Crystal & Symmetry & Theory & Formation energy per atom [eV atom⁻¹] \\
\hline
TlKI$_{2}$ & R$\bar{3}$m & DFT (LDA) & -1.3 \\